Relaxed structures from a DFT study of interstitial Si near the interface of Si4O5N2 on Si(001)

They can include metastable forms and reference structures, such as a clean host or a free molecule. Learned potentials proposed many of the starting structures, and made any amorphous part.

A periodic cell (H6N22O54Si155, charge +2), relaxed in r2SCAN:
237
Lattice="11.5491 0 0 0 11.5491 0 -0.5436 -0.5228 28.8671" pbc="T T T"
O 10.914 7.297 0.171
O 3.307 11.328 0.315
O 0.399 11.354 0.292
Si 10.305 11.423 0.491
Si 9.3 3.846 0.572
O 5.156 6.025 0.587
Si 4.576 7.535 0.648
Si 4.948 11.252 0.62
Si 2.2 3.556 0.653
Si 5.204 3.282 0.829
Si 9.467 7.451 1.008
Si 2.275 7.591 1.007
Si 1.849 11.353 1.111
Si 9.561 1.79 1.807
O 5.553 8.073 1.837
Si 5.474 5.239 2.032
Si 1.791 5.529 2.012
Si 9.55 9.587 1.954
Si 5.488 1.454 2.134
Si 1.838 1.826 2.228
Si 9.376 5.519 2.23
Si 5.533 9.665 2.281
Si 1.819 9.426 2.371
Si 7.585 1.723 3.258
Si 11.352 1.863 3.405
Si 7.387 5.612 3.414
Si 11.404 5.565 3.42
Si 7.615 9.66 3.384
Si 3.647 5.565 3.495
Si 11.337 9.462 3.505
Si 3.697 1.727 3.624
Si 3.687 9.573 3.734
Si 7.494 3.655 4.725
Si 7.495 7.618 4.697
Si 7.579 -0.059 4.815
Si 11.377 3.709 4.85
Si 11.352 7.505 4.802
Si 11.36 11.454 4.776
Si 3.696 3.692 4.904
Si 3.695 7.518 4.863
Si 3.639 11.454 5.048
Si 9.404 7.54 6.126
Si 1.663 -0.105 6.246
Si 5.655 -0.112 6.22
Si 9.474 -0.098 6.187
Si 1.744 3.691 6.225
Si 5.641 3.681 6.202
Si 9.411 3.708 6.151
Si 1.732 7.543 6.175
Si 5.636 7.565 6.175
Si 5.643 5.634 7.539
Si 9.414 5.637 7.527
Si 1.705 9.483 7.524
Si 5.612 9.489 7.544
Si 9.44 9.485 7.5
Si 1.72 1.793 7.603
Si 5.621 1.785 7.588
Si 9.449 1.805 7.562
Si 1.741 5.637 7.564
Si 3.673 1.774 8.913
Si 7.533 1.78 8.938
Si 11.36 1.796 8.947
Si 3.694 5.644 8.902
Si 7.527 5.638 8.934
Si 11.35 5.642 8.909
Si 3.643 9.509 8.862
Si 7.534 9.498 8.899
Si 11.353 9.497 8.89
Si 3.658 7.605 10.239
Si -0.179 -0.146 10.294
Si 3.659 -0.148 10.268
Si 7.515 -0.146 10.301
Si -0.181 3.713 10.284
Si 3.672 3.699 10.259
Si 7.517 3.703 10.276
Si -0.177 7.596 10.254
Si 7.523 7.587 10.266
Si 1.754 3.676 11.639
Si 5.587 3.698 11.624
Si 9.439 3.664 11.617
Si 1.742 7.572 11.636
Si 9.459 7.618 11.607
Si 5.577 7.673 11.599
Si 1.762 -0.14 11.662
Si 5.561 -0.142 11.65
Si 9.446 -0.128 11.655
Si 9.477 5.641 12.847
Si 5.522 5.711 12.841
Si 5.557 1.772 13.01
Si 9.433 1.777 13.044
Si 1.747 5.613 12.969
Si 1.816 9.486 13.034
Si 9.43 9.514 13.031
Si 1.732 1.77 13.057
Si 5.61 9.538 13.097
Si 7.504 5.778 14.033
Si -0.223 5.404 14.274
Si 3.685 5.674 14.32
Si -0.154 9.477 14.312
Si -0.204 1.692 14.434
Si 7.476 1.75 14.374
Si 3.666 1.805 14.423
Si 3.702 9.493 14.511
Si 7.558 9.671 14.494
Si 7.329 3.878 15.301
Si -0.11 7.425 15.488
Si 7.459 7.585 15.547
Si 3.627 3.789 15.742
Si -0.21 -0.259 15.826
Si 3.723 -0.091 15.825
Si -0.284 3.584 15.853
Si 3.756 7.509 15.864
Si 7.608 0.018 16.048
Si 9.398 7.042 16.688
Si 9.061 3.867 16.772
Si 5.619 4.433 16.821
Si 1.774 6.735 16.888
Si 1.727 0.156 17.03
Si 5.772 6.78 16.964
H 1.709 1.657 17.068
Si 1.707 4.25 17.063
Si 5.579 -0.032 17.306
N 9.315 5.471 17.433
Si 9.638 -0.022 17.485
Si -0.118 8.632 17.582
O 8.311 2.785 17.811
O 5.385 10.104 18.196
O 1.28 7.77 18.301
N 5.647 1.34 18.437
O 6.043 3.953 18.369
N 9.944 7.744 18.383
O 10.25 1.114 18.53
O 6.316 6.959 18.504
O 9.323 10.279 18.514
Si 6.898 2.592 18.627
O 1.981 3.684 18.575
Si 9.795 6.035 18.951
Si 1.852 -0.071 19.368
O -0.318 5.512 19.449
O 3.427 8.63 19.477
Si 9.312 9 19.499
Si 4.442 9.926 19.524
N 3.565 -0.132 19.61
Si 4.548 1.298 19.812
Si 1.867 8.352 19.809
Si 7.135 7.012 19.904
Si 10.873 1.314 20.037
N 1.054 1.456 19.962
N 7.759 8.628 20.033
O 7.413 2.29 20.117
Si 1.938 3.001 20.056
N 8.575 5.986 20.099
N 1.198 9.94 20.088
N 3.495 2.495 20.585
O 1.438 7.064 20.737
O 7.546 -0.336 20.816
O 10.359 9.027 20.776
O 5.382 9.656 20.807
O 10.603 -0.032 20.883
O 10.165 2.494 20.891
Si 0.487 5.67 20.872
H 6.145 6.703 20.931
O 1.333 4.255 20.993
Si 6.977 9.725 21.1
Si -0.102 10.192 21.224
Si 7.057 1.162 21.253
N 5.377 1.126 21.355
Si 9.046 5.663 21.742
N 10.777 5.871 22.038
H 2.918 0.492 22.094
Si 3.893 1.586 22.101
O 8.631 4.162 22.163
Si 9.264 2.679 22.262
O 8.021 1.641 22.454
O 8.097 6.717 22.512
O 7.298 9.26 22.617
O 0.549 10.385 22.685
Si 7.224 7.8 23.337
O 5.64 7.41 23.361
O 10.185 2.479 23.559
O 3.959 2.042 23.655
Si 10.973 6.159 23.748
H 1.12 4.585 23.839
O 10.826 7.743 24.08
Si 1.014 10.909 24.196
N 0.868 5.442 24.317
O 3.232 8.097 24.326
O 2.523 -0.057 24.376
H 7.079 4.351 24.354
O 9.624 5.534 24.42
O 0.058 0.582 24.615
Si 4.706 7.507 24.691
Si 3.592 1.043 24.939
Si 10.484 1.691 24.946
N 7.844 7.74 24.921
N 0.882 9.496 25.134
N 7.105 4.95 25.166
Si 8.384 6.074 25.329
O 4.926 0.273 25.425
O 4.597 6.024 25.373
Si 10.911 8.763 25.357
O 9.794 9.924 25.416
Si 2.206 8.511 25.54
O 9.205 0.93 25.579
N 5.386 8.616 25.816
O 10.993 2.809 25.978
Si 1.357 5.551 25.98
Si 7.066 8.832 26.038
N 7.278 10.553 26.016
O 3.029 1.957 26.142
Si 5.73 5.142 26.171
O 1.803 7.085 26.196
Si 8.903 11.025 26.233
O 2.485 4.475 26.403
O 2.97 9.386 26.648
Si 5.943 -0.079 26.661
O 10.879 7.923 26.729
N 5.101 3.67 26.796
N 8.88 6.149 26.945
Si 3.408 3.291 27.027
N 0.013 5.263 27.02
Si 4.463 9.102 27.172
O 6.503 1.3 27.303
Si -0.389 3.624 27.361
O 6.298 6.04 27.409
Si 10.465 6.516 27.438
O 7.468 8.38 27.549
O 9.237 11.026 27.822
Si 6.088 2.754 27.931
N 5.109 10.538 27.881
Si 7.631 6.793 27.95
O 0.735 2.828 28.19
O 4.379 7.886 28.213
O 9.903 3.604 28.34
O 7.441 3.455 28.47
H 1.211 7.32 28.52
N 3.197 2.987 28.737

A periodic cell (H6N22O54Si155), relaxed in r2SCAN:
237
Lattice="11.5491 0 0 0 11.5491 0 -0.5436 -0.5228 28.8671" pbc="T T T"
O 10.913 7.289 0.165
O 0.396 11.348 0.287
O 3.303 11.32 0.31
Si 10.302 11.417 0.493
Si 9.3 3.838 0.574
O 5.153 6.018 0.588
Si 4.574 7.528 0.647
Si 4.944 11.245 0.621
Si 2.199 3.552 0.653
Si 5.202 3.278 0.831
Si 9.467 7.444 1.006
Si 2.273 7.585 1.009
Si 1.846 11.348 1.111
Si 9.557 1.783 1.809
O 5.555 8.07 1.83
Si 5.47 5.234 2.038
Si 1.788 5.523 2.015
Si 9.545 9.581 1.955
Si 5.482 1.449 2.134
Si 1.833 1.822 2.227
Si 9.371 5.513 2.23
Si 5.529 9.659 2.284
Si 1.813 9.42 2.371
Si 7.579 1.718 3.262
Si 11.349 1.856 3.408
Si 7.384 5.606 3.42
Si 11.398 5.559 3.425
Si 7.61 9.655 3.389
Si 3.642 5.559 3.501
Si 11.333 9.455 3.507
Si 3.691 1.722 3.627
Si 3.681 9.564 3.735
Si 7.488 3.649 4.733
Si 7.49 7.612 4.707
Si 7.573 -0.065 4.822
Si 11.346 7.501 4.81
Si 11.354 11.446 4.781
Si 3.688 3.686 4.91
Si 11.369 3.702 4.856
Si 3.688 7.513 4.872
Si 3.63 11.446 5.049
Si 9.399 7.535 6.138
Si 9.469 -0.104 6.194
Si 1.734 3.686 6.233
Si 5.632 3.677 6.21
Si 9.405 3.703 6.162
Si 1.725 7.538 6.186
Si 5.63 7.56 6.185
Si 5.643 11.431 6.224
Si 1.656 -0.112 6.253
Si 5.636 5.627 7.547
Si 9.407 5.632 7.541
Si 1.697 9.479 7.538
Si 9.432 9.483 7.511
Si 1.709 1.786 7.61
Si 5.606 1.778 7.591
Si 9.443 1.797 7.571
Si 1.732 5.631 7.575
Si 5.602 9.486 7.553
Si 3.66 1.771 8.924
Si 7.519 1.768 8.936
Si 3.685 5.639 8.912
Si 7.519 5.633 8.948
Si 11.342 5.638 8.928
Si 3.635 9.504 8.877
Si 7.524 9.495 8.91
Si 11.344 9.494 8.908
Si 11.353 1.79 8.962
Si 3.649 -0.15 10.283
Si -0.187 -0.149 10.315
Si 7.508 -0.148 10.316
Si -0.188 3.707 10.302
Si 3.657 3.696 10.272
Si 7.505 3.685 10.276
Si -0.187 7.594 10.274
Si 3.643 7.597 10.255
Si 7.514 7.585 10.279
Si 5.578 3.693 11.624
Si 9.419 3.652 11.618
Si 9.445 7.611 11.62
Si 5.564 7.666 11.606
Si 1.756 -0.145 11.684
Si 5.552 -0.145 11.665
Si 9.437 -0.135 11.678
Si 1.746 3.69 11.66
Si 1.733 7.568 11.655
Si 9.452 5.625 12.843
Si 5.506 5.698 12.838
Si 5.554 1.774 13.023
Si 1.72 5.621 13.009
Si 1.723 1.777 13.068
Si 9.438 1.776 13.064
Si 1.801 9.48 13.058
Si 5.594 9.532 13.104
Si 9.432 9.501 13.055
Si 7.482 5.764 14.023
Si -0.262 5.422 14.298
Si 3.671 5.69 14.329
Si 7.476 1.748 14.391
Si 3.66 1.821 14.438
Si -0.165 9.441 14.355
Si -0.2 1.698 14.467
Si 3.696 9.473 14.53
Si 7.543 9.643 14.5
Si 7.333 3.882 15.314
Si -0.065 7.399 15.522
Si 7.42 7.55 15.529
Si -0.222 -0.274 15.843
Si 3.722 -0.091 15.826
Si 3.629 3.811 15.753
Si -0.26 3.608 15.872
Si 3.76 7.491 15.893
Si 7.621 -0.007 16.047
Si 9.381 7.132 16.634
Si 9.084 3.908 16.757
Si 5.626 4.444 16.821
Si 1.813 6.688 16.845
Si 5.766 6.787 16.945
Si 1.721 0.156 17.026
H 1.696 1.653 17.07
Si 1.729 4.321 17.067
Si 5.588 -0.03 17.3
N 9.333 5.526 17.386
Si 9.65 -0.041 17.494
Si -0.157 8.654 17.479
O 8.332 2.834 17.825
O 5.394 10.117 18.211
O 1.283 7.813 18.256
N 5.664 1.347 18.436
O 6.04 3.959 18.38
N 9.929 7.773 18.395
O 10.256 1.108 18.547
O 6.316 6.985 18.491
Si 6.917 2.611 18.619
O 1.975 3.647 18.557
O 9.25 10.335 18.585
Si 9.796 6.072 18.905
Si 1.853 -0.067 19.36
O -0.337 5.512 19.436
O 3.427 8.648 19.491
Si 9.315 9.012 19.498
Si 4.44 9.935 19.528
N 3.569 -0.117 19.614
Si 1.851 8.357 19.747
Si 4.555 1.311 19.798
Si 7.138 7.017 19.88
Si 10.88 1.313 20.042
N 1.06 1.455 19.978
Si 1.936 3.004 20.039
O 7.426 2.289 20.115
N 8.578 5.987 20.074
N 7.764 8.625 20.058
N 1.201 9.954 20.087
N 3.495 2.504 20.586
O 1.426 7.08 20.712
Si 0.489 5.684 20.834
O 10.353 9.042 20.793
O 5.379 9.671 20.819
O 7.549 -0.335 20.852
O 10.614 -0.012 20.924
O 10.174 2.501 20.897
H 6.159 6.69 20.916
O 1.335 4.269 20.978
Si 6.976 9.723 21.104
Si 7.06 1.169 21.249
Si -0.095 10.195 21.213
N 5.38 1.141 21.353
Si 9.053 5.665 21.702
N 10.781 5.872 22.024
H 2.922 0.493 22.098
Si 3.892 1.591 22.085
O 8.639 4.172 22.164
Si 9.265 2.685 22.252
O 8.015 1.659 22.459
O 8.114 6.705 22.517
O 7.284 9.255 22.631
O 0.553 10.37 22.69
Si 7.229 7.788 23.323
O 5.645 7.384 23.364
O 10.178 2.476 23.561
O 3.956 2.04 23.651
Si 10.973 6.152 23.725
H 1.199 4.647 23.779
O 10.822 7.736 24.076
Si 1.013 10.899 24.185
H 7.078 4.359 24.339
N 0.869 5.443 24.31
O 3.233 8.082 24.329
O 2.521 -0.066 24.382
O 9.642 5.527 24.434
O 0.057 0.572 24.62
Si 4.711 7.494 24.687
Si 3.592 1.039 24.926
Si 10.482 1.682 24.937
N 7.844 7.73 24.916
N 0.883 9.488 25.137
N 7.113 4.94 25.165
Si 8.391 6.068 25.32
Si 10.912 8.753 25.349
O 4.925 0.267 25.422
O 4.601 6.013 25.376
O 9.794 9.914 25.419
Si 2.205 8.5 25.538
O 9.204 0.92 25.577
N 5.386 8.607 25.812
O 10.986 2.794 25.982
Si 1.355 5.542 25.97
Si 7.067 8.821 26.029
N 7.277 10.545 26.015
O 3.034 1.949 26.139
Si 5.737 5.132 26.168
O 1.807 7.075 26.202
Si 8.903 11.016 26.232
O 2.485 4.466 26.396
O 2.972 9.375 26.646
Si 5.94 -0.089 26.657
O 10.88 7.913 26.724
N 5.104 3.661 26.794
N 8.879 6.142 26.941
Si 3.409 3.284 27.023
N 0.012 5.254 27.012
Si 4.464 9.091 27.169
O 6.498 1.289 27.304
Si -0.391 3.615 27.358
O 6.301 6.027 27.41
Si 10.464 6.507 27.431
O 7.467 8.372 27.543
O 9.233 11.019 27.822
Si 6.087 2.744 27.933
Si 7.634 6.786 27.947
N 5.107 10.527 27.878
O 0.738 2.824 28.187
O 4.379 7.872 28.208
O 9.905 3.601 28.343
O 7.445 3.442 28.463
H 1.211 7.308 28.52
N 3.197 2.984 28.733

A periodic cell (H6N22O54Si155, charge +1, net moment 1 μB), relaxed in r2SCAN:
237
Lattice="11.5491 0 0 0 11.5491 0 -0.5436 -0.5228 28.8671" pbc="T T T"
O 10.913 7.291 0.168
O 3.303 11.324 0.314
O 0.395 11.351 0.292
Si 10.301 11.42 0.492
Si 9.299 3.841 0.573
O 5.153 6.021 0.589
Si 4.573 7.531 0.649
Si 4.945 11.248 0.621
Si 2.198 3.554 0.653
Si 5.202 3.28 0.83
Si 9.466 7.447 1.006
Si 2.272 7.588 1.008
Si 1.846 11.351 1.113
Si 9.558 1.787 1.81
O 5.552 8.071 1.837
Si 5.471 5.236 2.037
Si 1.788 5.526 2.014
Si 9.546 9.583 1.955
Si 5.484 1.451 2.135
Si 1.834 1.824 2.229
Si 9.372 5.516 2.23
Si 5.529 9.662 2.284
Si 1.814 9.423 2.372
Si 7.58 1.721 3.262
Si 11.349 1.86 3.408
Si 7.384 5.609 3.418
Si 11.399 5.562 3.424
Si 7.611 9.657 3.388
Si 3.642 5.563 3.499
Si 11.333 9.459 3.507
Si 3.693 1.725 3.627
Si 3.682 9.569 3.735
Si 7.489 3.652 4.731
Si 7.49 7.615 4.703
Si 7.575 -0.062 4.82
Si 11.348 7.503 4.807
Si 11.355 11.451 4.78
Si 3.69 3.689 4.908
Si 11.371 3.706 4.854
Si 3.69 7.516 4.869
Si 3.633 11.45 5.05
Si 9.399 7.538 6.133
Si 9.47 -0.1 6.193
Si 1.738 3.689 6.231
Si 5.634 3.68 6.208
Si 9.407 3.706 6.159
Si 1.727 7.541 6.182
Si 5.63 7.563 6.181
Si 5.647 11.435 6.224
Si 1.658 -0.107 6.252
Si 5.637 5.632 7.546
Si 9.409 5.635 7.536
Si 1.699 9.482 7.533
Si 9.435 9.484 7.508
Si 1.712 1.79 7.609
Si 5.612 1.782 7.592
Si 9.445 1.802 7.57
Si 1.735 5.636 7.572
Si 5.606 9.488 7.551
Si 3.664 1.774 8.921
Si 7.523 1.774 8.939
Si 3.687 5.643 8.91
Si 7.521 5.636 8.942
Si 11.345 5.641 8.921
Si 3.637 9.508 8.872
Si 7.527 9.497 8.907
Si 11.348 9.495 8.902
Si 11.355 1.794 8.959
Si -0.185 -0.148 10.307
Si 3.65 -0.148 10.278
Si 7.509 -0.146 10.31
Si -0.186 3.712 10.296
Si 3.661 3.699 10.268
Si 7.508 3.695 10.277
Si -0.184 7.595 10.268
Si 3.648 7.603 10.251
Si 7.517 7.587 10.274
Si 5.58 3.698 11.626
Si 9.426 3.661 11.619
Si 9.45 7.613 11.617
Si 5.57 7.669 11.607
Si 1.756 -0.143 11.678
Si 5.554 -0.143 11.659
Si 9.439 -0.131 11.669
Si 1.748 3.686 11.655
Si 1.736 7.57 11.652
Si 5.515 5.706 12.846
Si 9.464 5.632 12.851
Si 5.552 1.774 13.017
Si 1.734 5.618 12.997
Si 9.427 9.508 13.043
Si 1.726 1.774 13.067
Si 9.435 1.779 13.054
Si 1.803 9.483 13.054
Si 5.598 9.537 13.104
Si 7.493 5.776 14.033
Si -0.243 5.425 14.289
Si 3.681 5.682 14.329
Si -0.167 9.452 14.336
Si 3.661 1.812 14.433
Si 7.474 1.753 14.379
Si -0.204 1.698 14.452
Si 3.697 9.477 14.526
Si 7.546 9.657 14.498
Si 7.329 3.881 15.308
Si -0.104 7.413 15.522
Si 7.429 7.571 15.546
Si 3.628 3.799 15.75
Si -0.216 -0.268 15.832
Si 3.721 -0.094 15.827
Si -0.271 3.601 15.86
Si 3.761 7.495 15.888
Si 7.611 0.013 16.044
Si 9.38 7.082 16.653
Si 9.072 3.884 16.763
Si 5.621 4.44 16.823
Si 1.802 6.702 16.864
Si 1.722 0.151 17.03
Si 5.764 6.786 16.957
H 1.708 1.651 17.064
Si 1.722 4.29 17.069
Si 5.583 -0.03 17.304
N 9.32 5.494 17.407
Si 9.64 -0.032 17.488
Si -0.121 8.644 17.544
O 8.321 2.805 17.816
O 5.393 10.111 18.204
O 1.291 7.785 18.28
N 5.655 1.345 18.436
O 6.043 3.957 18.375
N 9.929 7.759 18.376
O 10.254 1.108 18.535
O 6.309 6.972 18.501
O 9.26 10.309 18.541
Si 6.908 2.601 18.623
O 1.977 3.655 18.565
Si 9.794 6.056 18.922
Si 1.855 -0.074 19.365
O -0.328 5.519 19.439
O 3.434 8.636 19.485
Si 9.311 9.005 19.487
Si 4.445 9.93 19.527
N 3.569 -0.126 19.611
Si 4.552 1.305 19.805
Si 1.866 8.35 19.779
Si 7.135 7.013 19.892
Si 10.877 1.308 20.037
N 1.057 1.45 19.971
Si 1.935 2.998 20.048
N 7.762 8.625 20.045
O 7.421 2.287 20.115
N 8.577 5.987 20.084
N 1.209 9.942 20.093
N 3.494 2.497 20.587
O 1.437 7.068 20.726
O 7.549 -0.337 20.836
O 10.358 9.03 20.771
O 5.383 9.665 20.815
O 10.608 -0.029 20.897
O 10.169 2.491 20.893
Si 0.488 5.676 20.851
H 6.154 6.694 20.926
O 1.33 4.259 20.983
Si 6.979 9.722 21.102
Si -0.098 10.187 21.213
Si 7.059 1.164 21.251
N 5.379 1.134 21.354
Si 9.05 5.663 21.718
N 10.779 5.871 22.029
H 2.923 0.487 22.096
Si 3.893 1.586 22.093
O 8.637 4.166 22.159
Si 9.265 2.68 22.255
O 8.017 1.65 22.457
O 8.107 6.708 22.515
O 7.293 9.255 22.624
O 0.544 10.372 22.687
Si 7.227 7.791 23.329
O 5.643 7.396 23.363
O 10.18 2.478 23.56
O 3.955 2.038 23.654
Si 10.971 6.154 23.734
H 1.161 4.616 23.806
O 10.821 7.738 24.078
Si 1.01 10.9 24.188
H 7.077 4.354 24.346
N 0.868 5.443 24.313
O 3.232 8.088 24.328
O 2.518 -0.064 24.378
O 9.634 5.527 24.428
O 0.055 0.574 24.616
Si 4.708 7.499 24.689
Si 3.589 1.038 24.932
Si 10.482 1.684 24.94
N 7.843 7.732 24.919
N 0.881 9.489 25.135
N 7.109 4.942 25.166
Si 8.387 6.068 25.324
O 4.922 0.267 25.424
O 4.598 6.017 25.374
Si 10.91 8.755 25.353
O 9.793 9.917 25.42
Si 2.204 8.503 25.539
O 9.203 0.923 25.577
N 5.385 8.609 25.815
O 10.989 2.798 25.98
Si 1.355 5.545 25.974
Si 7.065 8.825 26.033
N 7.276 10.547 26.016
O 3.03 1.951 26.14
Si 5.733 5.135 26.169
O 1.804 7.078 26.2
Si 8.902 11.019 26.233
O 2.483 4.468 26.399
O 2.969 9.378 26.648
Si 5.939 -0.086 26.659
O 10.878 7.915 26.726
N 5.101 3.664 26.795
N 8.878 6.143 26.943
Si 3.407 3.285 27.024
N 0.011 5.256 27.016
Si 4.462 9.095 27.171
O 6.498 1.293 27.303
Si -0.391 3.617 27.359
O 6.299 6.031 27.41
Si 10.464 6.509 27.434
O 7.467 8.374 27.546
O 9.232 11.023 27.823
Si 6.086 2.747 27.931
Si 7.631 6.788 27.948
N 5.106 10.531 27.88
O 0.735 2.824 28.19
O 4.379 7.878 28.213
O 9.903 3.601 28.342
O 7.442 3.446 28.466
H 1.21 7.314 28.52
N 3.196 2.985 28.735

A periodic cell (H6N22O54Si155, charge +2), relaxed in r2SCAN:
237
Lattice="11.5491 0 0 0 11.5491 0 -0.5436 -0.5228 28.8671" pbc="T T T"
O 10.918 7.293 0.179
O 3.314 11.329 0.329
O 0.403 11.354 0.305
Si 10.309 11.419 0.498
Si 9.302 3.845 0.572
O 5.16 6.025 0.597
Si 4.955 11.254 0.624
Si 2.204 3.556 0.658
Si 4.58 7.535 0.656
Si 5.206 3.281 0.829
Si 9.47 7.448 1.011
Si 2.279 7.588 1.009
Si 1.854 11.353 1.119
Si 9.565 1.79 1.81
O 5.551 8.069 1.855
Si 5.478 5.235 2.038
Si 1.797 5.528 2.017
Si 9.557 9.582 1.958
Si 5.494 1.456 2.14
Si 1.843 1.827 2.234
Si 9.382 5.515 2.234
Si 5.539 9.664 2.285
Si 1.825 9.422 2.373
Si 7.59 1.723 3.263
Si 11.357 1.862 3.406
Si 7.394 5.606 3.419
Si 11.41 5.562 3.422
Si 7.622 9.656 3.385
Si 3.651 5.565 3.5
Si 11.344 9.458 3.506
Si 3.703 1.727 3.628
Si 3.692 9.572 3.735
Si 7.5 3.652 4.735
Si 7.502 7.615 4.698
Si 7.586 -0.064 4.815
Si 11.36 7.502 4.803
Si 11.367 11.451 4.774
Si 3.7 3.691 4.907
Si 11.384 3.706 4.852
Si 3.701 7.517 4.865
Si 3.642 11.452 5.048
Si 9.413 7.537 6.126
Si 1.668 -0.108 6.246
Si 9.483 -0.103 6.184
Si 1.749 3.688 6.229
Si 5.641 3.679 6.21
Si 9.424 3.704 6.157
Si 1.739 7.539 6.176
Si 5.642 7.562 6.174
Si 5.66 11.431 6.214
Si 5.647 5.636 7.542
Si 9.427 5.636 7.529
Si 1.71 9.48 7.524
Si 5.618 9.486 7.541
Si 9.45 9.482 7.498
Si 1.726 1.786 7.604
Si 5.623 1.772 7.585
Si 9.463 1.795 7.562
Si 1.747 5.636 7.567
Si 3.677 1.762 8.915
Si 7.54 1.777 8.924
Si 3.696 5.641 8.907
Si 7.537 5.632 8.928
Si 11.361 5.639 8.917
Si 3.647 9.503 8.859
Si 7.541 9.496 8.891
Si 11.363 9.492 8.894
Si 11.373 1.789 8.953
Si 3.659 7.61 10.245
Si -0.171 -0.159 10.303
Si 3.662 -0.166 10.275
Si 7.529 -0.146 10.286
Si -0.174 3.707 10.285
Si 3.692 3.687 10.251
Si 7.526 3.694 10.263
Si -0.171 7.599 10.265
Si 7.535 7.585 10.251
Si 5.577 -0.123 11.634
Si 1.775 3.673 11.615
Si 5.605 3.696 11.616
Si 9.439 3.662 11.607
Si 5.59 7.645 11.582
Si 9.459 7.595 11.607
Si 1.767 -0.133 11.688
Si 9.451 -0.117 11.656
Si 1.748 7.542 11.658
Si 9.478 5.624 12.847
Si 5.551 5.699 12.844
Si 5.581 1.775 13.011
Si 9.431 1.783 13.045
Si 1.761 5.579 12.967
Si 5.7 9.535 13.03
Si 9.37 9.51 13.001
Si 1.75 1.788 13.053
Si 1.802 9.472 13.071
Si 7.52 5.782 14.052
Si -0.207 5.436 14.246
Si 3.702 5.656 14.298
Si 7.484 1.743 14.393
Si -0.189 1.754 14.408
Si 3.683 1.837 14.413
Si -0.247 9.448 14.371
Si 3.828 9.465 14.508
Si 7.559 9.637 14.546
Si 7.332 3.873 15.304
Si -0.148 7.362 15.54
Si 7.538 7.551 15.601
Si -0.234 -0.169 15.805
Si 3.767 -0.056 15.818
Si -0.282 3.622 15.849
Si 3.624 3.807 15.761
Si 1.768 9.352 15.849
Si 3.776 7.43 15.892
Si 7.621 0.005 16.07
Si 9.058 3.868 16.779
Si 5.628 4.437 16.827
Si 9.472 7.093 16.829
Si 1.736 0.188 17.049
H 1.747 1.695 17.022
Si 1.685 6.82 16.972
Si 5.823 6.788 16.993
Si 1.702 4.307 17.077
Si 5.597 -0.046 17.353
N 9.301 5.435 17.438
Si 9.656 -0.035 17.526
O 8.3 2.759 17.795
O 5.355 10.092 18.207
O 1.369 7.744 18.29
O 6.038 3.943 18.367
N 9.787 7.635 18.447
O 10.244 1.119 18.55
N 5.652 1.335 18.451
O 6.31 6.959 18.537
O 9.471 10.22 18.476
Si 6.904 2.592 18.64
O 1.985 3.677 18.561
Si 9.719 6.002 18.988
Si 1.844 -0.078 19.41
O 11.158 5.444 19.475
O 3.412 8.648 19.548
Si 9.385 8.931 19.463
N 3.561 -0.121 19.61
Si 4.429 9.919 19.565
Si 1.812 8.339 19.737
Si 4.541 1.306 19.825
Si 7.151 7.043 19.936
N 1.049 1.463 19.959
N 7.798 8.653 20.039
Si 10.866 1.312 20.067
O 7.409 2.304 20.133
Si 1.93 3.018 20.058
N 8.498 5.908 20.148
N 1.184 9.962 20.068
N 3.488 2.506 20.589
O 1.37 7.083 20.734
O 7.557 -0.315 20.81
O 10.375 9.011 20.791
O 5.411 9.689 20.819
O 10.601 -0.029 20.912
O 10.15 2.493 20.912
Si 0.449 5.681 20.859
O 1.327 4.27 20.985
H 6.135 6.81 20.96
Si 7.015 9.734 21.1
Si -0.101 10.179 21.217
Si 7.055 1.168 21.265
N 5.372 1.138 21.364
Si 9.017 5.634 21.77
H 2.908 0.509 22.101
Si 3.887 1.6 22.108
N 10.752 5.852 22.052
O 8.614 4.142 22.238
Si 9.259 2.666 22.291
O 8.011 1.632 22.477
O 8.097 6.705 22.556
O 7.316 9.271 22.627
O 0.558 10.379 22.684
Si 7.23 7.813 23.346
O 5.644 7.427 23.377
O 10.196 2.451 23.573
O 3.954 2.047 23.666
Si 10.967 6.157 23.747
H 1.175 4.637 23.807
O 10.815 7.742 24.084
Si 1.02 10.895 24.19
N 0.867 5.451 24.324
O 3.232 8.098 24.342
O 2.529 -0.067 24.38
H 7.08 4.367 24.357
O 9.637 5.532 24.458
O 0.068 0.564 24.636
Si 4.709 7.513 24.7
Si 3.59 1.038 24.942
N 7.843 7.746 24.939
Si 10.499 1.675 24.959
N 0.884 9.488 25.14
N 7.109 4.952 25.18
Si 8.385 6.08 25.338
O 4.929 0.276 25.431
O 4.6 6.029 25.383
Si 10.911 8.757 25.359
O 9.796 9.92 25.431
O 9.215 0.928 25.602
Si 2.204 8.506 25.553
N 5.385 8.621 25.83
O 11.009 2.798 25.987
Si 1.356 5.55 25.982
N 7.281 10.555 26.03
Si 7.065 8.834 26.051
O 3.032 1.95 26.152
Si 5.732 5.147 26.177
O 1.811 7.08 26.218
Si 8.908 11.021 26.244
O 2.482 4.47 26.409
Si 5.946 -0.076 26.664
O 10.882 7.919 26.735
O 2.965 9.383 26.665
N 5.101 3.672 26.802
Si 3.409 3.289 27.026
N 0.013 5.26 27.027
N 8.876 6.152 26.959
Si 4.461 9.106 27.18
O 6.507 1.302 27.311
Si -0.387 3.621 27.363
O 6.295 6.039 27.424
Si 10.464 6.514 27.441
O 7.461 8.384 27.568
O 9.236 11.018 27.836
Si 6.089 2.756 27.931
N 5.109 10.544 27.888
Si 7.627 6.796 27.958
O 0.731 2.828 28.207
O 4.387 7.897 28.233
O 9.9 3.597 28.337
O 7.437 3.458 28.485
H 1.212 7.314 28.524
N 3.199 2.987 28.742
